First-principles data

| compound | system | theory | remark | result |
|---|---|---|---|---|
| gas-phase formation of TiBrCl₃ and HBr from TiBr₂Cl₂ and HCl by protonolysis | - | CCSD(T)//ωB97X-D3(BJ) | the same calculation in ωB97M-V missed its lab check on transition metals' reaction enthalpies | enthalpy of reaction at 298 K 3.5 kJ/mol |
| gas-phase ligand exchange SiH3N(CH3)2 + SiH(CH3)3 → SiH4 + Si(CH3)3(N(CH3)2) | - | PW6B95-D3(BJ)//ωB97X-D3(BJ) | not checked against measurements | enthalpy of reaction at 298 K -10.6 kJ/mol |
| gas-phase formation of SiBr₂(CH₃)₂ and Al(CH₃)₂Br from SiBr₃CH₃ and Al(CH₃)₃ via ligand exchange | - | ωB97M-V//ωB97X-D3(BJ) | not checked against measurements | enthalpy of reaction at 298 K -96.3 kJ/mol; molar Gibbs energy change on reaction at 100 °C and a pressure of 1 bar -98.6 kJ/mol; molar Gibbs energy change on reaction at 200 °C and a pressure of 1 bar -99.6 kJ/mol; molar Gibbs energy change on reaction at 300 °C and a pressure of 1 bar -100.8 kJ/mol; molar Gibbs energy change on reaction at 400 °C and a pressure of 1 bar -101.9 kJ/mol |
| homogeneous gas reaction SiH₂Cl₂ + GeH₃ → SiH₂Cl + GeH₃Cl (abstraction route) | - | CCSD(T)//ωB97X-D3(BJ) | - | enthalpy of reaction at 298 K 54.1 kJ/mol |
| gas-phase ligand exchange B(CH3)3 + Si(CH3)3(N(CH3)2) → B(CH3)2(N(CH3)2) + Si(CH3)4 | - | CCSD(T)//ωB97X-D3(BJ) | not checked against measurements | enthalpy of reaction at 298 K -76.1 kJ/mol |
| gas-phase addition Mo((CH3)3CN)2Cl2 + H2O → Mo((CH3)3CNH)((CH3)3CN)(OH)Cl2 | - | r2SCAN-D4//ωB97X-D3(BJ) | not checked against measurements | enthalpy of reaction at 298 K -51.8 kJ/mol |
| the gas-phase reaction HfCl4 + SiH3OSiOSiH3 → Hf(SiCl(OSiH3)2)Cl3 | second reactant: a molecular model of a twofold Si, which is a silylene; surface modeled: silica | PBE0-D3(BJ)//ωB97X-D3(BJ) | not checked against measurements; the new group bends back onto the metal, which a surface may not allow | enthalpy of reaction at 298 K -60.5 kJ/mol |
| the gas-phase protolysis GeCl4 + CH3CH2OH → GeCl3OCH2CH3 + HCl | - | CCSD(T)//ωB97X-D3(BJ) | - | enthalpy of reaction at 298 K 7.4 kJ/mol |
| gas-phase protolysis Ru(dmpd)2 + N2H4 → Ru(NH2NH)(dmpd) + Hdmpd | Hdmpd: 2,4-dimethyl-1,3-pentadiene, dmpd: 2,4-dimethylpentadienyl | PW6B95-D3(BJ)//ωB97X-D3(BJ) | the same calculation in ωB97M-V missed its lab check on transition metals' reaction enthalpies | enthalpy of reaction at 298 K 114.4 kJ/mol |
| the gas-phase insertion MoCp2Cl2 + SiH2 → Mo(SiH2Cl)Cp2Cl | - | PBE0-D3(BJ)//ωB97X-D3(BJ) | the same calculation in ωB97M-V missed its lab check on transition metals' reaction enthalpies | enthalpy of reaction at 298 K -352.4 kJ/mol |
| gas-phase protolysis WH2Cp2 + CH3CH2OH → WH2(CH3CH2O)Cp + CpH | - | r2SCAN-D4//ωB97X-D3(BJ) | the same calculation in ωB97M-V missed its lab check on transition metals' reaction enthalpies | enthalpy of reaction at 298 K 110.7 kJ/mol |
| vapor-phase conversion of RuCl₄ into Ru(NH₂)₂Cl₄ via N₂H₄ oxidative addition | - | PBE0-D3(BJ)//ωB97X-D3(BJ) | the same calculation in ωB97M-V missed its lab check on transition metals' reaction enthalpies; a ground state's spin is unsure; spin-contaminated; a species has a lower, rearranged form; the path may end in a higher isomer of the product | enthalpy of reaction at 298 K -23.0 kJ/mol |
| gas-phase formation of CrH(O)₂Cl and SiCl(CH₃)₃ from CrO₂Cl₂ and SiH(CH₃)₃ via ligand exchange | - | PBE0-D3(BJ)//ωB97X-D3(BJ) | not checked against measurements; a species has a lower, rearranged form | enthalpy of reaction at 298 K -23.7 kJ/mol |
| gas-phase formation of AlClI₂ and CH₄ from Al(CH₃)ClI and HI by protonolysis | - | PW6B95-D3(BJ)//ωB97X-D3(BJ) | - | enthalpy of reaction at 298 K -133.9 kJ/mol |
| the gas-phase protolysis B(CH3)(OCH3)2 + CH3OH → B(OCH3)3 + CH4 | - | ωB97M-V//ωB97X-D3(BJ) | - | enthalpy of reaction at 298 K -124.0 kJ/mol; molar Gibbs energy change on reaction at 100 °C and a pressure of 1 bar -110.1 kJ/mol; molar Gibbs energy change on reaction at 200 °C and a pressure of 1 bar -106.2 kJ/mol; molar Gibbs energy change on reaction at 300 °C and a pressure of 1 bar -102.2 kJ/mol; molar Gibbs energy change on reaction at 400 °C and a pressure of 1 bar -98.1 kJ/mol |
| vapor-phase conversion of Pt(CH₃)₂(CO) into Pt(CH₃)₂(NH₂)₂(CO) via N₂H₄ oxidative addition | - | PBE0-D3(BJ)//ωB97X-D3(BJ) | the same calculation in ωB97M-V missed its lab check on transition metals' reaction enthalpies | enthalpy of reaction at 298 K -52.7 kJ/mol |
| vapor-phase conversion of IrH(CO)₃ into IrH₂I(CO)₃ via HI oxidative addition | - | ωB97M-V//ωB97X-D3(BJ) | this method missed its lab check on transition metals' reaction enthalpies; the path may end in a higher isomer of the product | enthalpy of reaction at 298 K -141.3 kJ/mol; molar Gibbs energy change on reaction at 100 °C and a pressure of 1 bar -83.4 kJ/mol; molar Gibbs energy change on reaction at 200 °C and a pressure of 1 bar -67.2 kJ/mol; molar Gibbs energy change on reaction at 300 °C and a pressure of 1 bar -51.0 kJ/mol; molar Gibbs energy change on reaction at 400 °C and a pressure of 1 bar -34.9 kJ/mol |
| gas-phase formation of InH₃ and BH₂Cl from InH₂Cl and BH₃ via ligand exchange | - | PBE0-D3(BJ)//ωB97X-D3(BJ) | not checked against measurements | enthalpy of reaction at 298 K 22.4 kJ/mol |
| gas-phase oxidative addition NbHCp2 + CH3OH → NbH2(CH3O)Cp2 | - | r2SCAN-D4//ωB97X-D3(BJ) | the same calculation in ωB97M-V missed its lab check on transition metals' reaction enthalpies; the path may end in a higher isomer of the product | enthalpy of reaction at 298 K -107.1 kJ/mol |
| gas-phase ligand exchange Rh(EtCp)(CO)2 + AlH3 → RhH(CO)2 + AlH2(EtCp) | - | PW6B95-D3(BJ)//ωB97X-D3(BJ) | not checked against measurements | enthalpy of reaction at 298 K 79.6 kJ/mol |
| gas-phase formation of SiH₄ and AlH₂I from SiH₃I and AlH₃ via ligand exchange | - | PBE0-D3(BJ)//ωB97X-D3(BJ) | not checked against measurements | enthalpy of reaction at 298 K -75.1 kJ/mol |
| vapor-phase GeH₂ insertion into a bond of SiH₂I₂ producing GeH₂ISiH₂I | - | ωB97M-V//ωB97X-D3(BJ) | - | enthalpy of reaction at 298 K -174.1 kJ/mol; molar Gibbs energy change on reaction at 100 °C and a pressure of 1 bar -116.4 kJ/mol; molar Gibbs energy change on reaction at 200 °C and a pressure of 1 bar -100.3 kJ/mol; molar Gibbs energy change on reaction at 300 °C and a pressure of 1 bar -84.2 kJ/mol; molar Gibbs energy change on reaction at 400 °C and a pressure of 1 bar -68.2 kJ/mol |
| the gas-phase ligand exchange GeH2Cl2 + BH3 → GeH3Cl + BH2Cl | - | CCSD(T)//ωB97X-D3(BJ) | not checked against measurements | enthalpy of reaction at 298 K -30.1 kJ/mol |
| vapor-phase conversion of Rh(CH₂CHCH₂)(CO)₂ into RhH(CH₂CHCH₂)(CH₃O)(CO)₂ via CH₃OH oxidative addition | - | PW6B95-D3(BJ)//ωB97X-D3(BJ) | the same calculation in ωB97M-V missed its lab check on transition metals' reaction enthalpies; the path may end in a higher isomer of the product | enthalpy of reaction at 298 K 97.8 kJ/mol |
| gas-phase formation of NiBrCl and HCl from NiCl₂ and HBr by protonolysis | - | r2SCAN-D4//ωB97X-D3(BJ) | the same calculation in ωB97M-V missed its lab check on transition metals' reaction enthalpies | enthalpy of reaction at 298 K -13.8 kJ/mol |
| the gas-phase reaction Zn(C2H5)2 → Zn(C2H5) + C2H5 | - | RPBE//PBE0-D3(BJ) | not checked against measurements | reaction enthalpy at 298 K 232.6 kJ/mol |
| gas-phase protolysis MoH2(EtCp)2 + HCl → MoH2(EtCp)Cl + EtCpH | EtCpH: 1-ethylcyclopentadiene | PW6B95-D3(BJ)//ωB97X-D3(BJ) | the same calculation in ωB97M-V missed its lab check on transition metals' reaction enthalpies | enthalpy of reaction at 298 K 129.8 kJ/mol |
| Al(CH₃CH(CH₃)O)(CH₃)₂(g) + HBr(g) → Al(CH₃)₂Br(g) + CH₃CH(CH₃)OH(g) | - | PW6B95-D3(BJ)//ωB97X-D3(BJ) | - | enthalpy of reaction at 298 K -28.0 kJ/mol |
| homogeneous gas reaction YCl₃ + CH₃ → YCl₂ + CH₃Cl (abstraction route) | - | PBE0-D3(BJ)//ωB97X-D3(BJ) | the same calculation in ωB97M-V missed its lab check on transition metals' reaction enthalpies | enthalpy of reaction at 298 K 154.8 kJ/mol |
| gas-phase formation of Al(CH₃)₂(PH₂) and CH₄ from Al(CH₃)₃ and PH₃ by protonolysis | - | CCSD(T)//ωB97X-D3(BJ) | - | enthalpy of reaction at 298 K -51.2 kJ/mol |
| the gas-phase protolysis ScBr3 + HN(CH3)2 → Sc(N(CH3)2)Br2 + HBr | - | r2SCAN-D4//ωB97X-D3(BJ) | the same calculation in ωB97M-V missed its lab check on transition metals' reaction enthalpies | enthalpy of reaction at 298 K 76.6 kJ/mol |
| the gas-phase silylation Ni(acac)2 + SiH2Cl2 → Ni(SiHCl2)(acac) + Hacac | Hacac: acetylacetone (enol), acac: acetylacetonate | PW6B95-D3(BJ)//ωB97X-D3(BJ) | not checked against measurements; a ground state's spin is unsure; an atom bridges the metal and another atom in the product | enthalpy of reaction at 298 K 126.0 kJ/mol |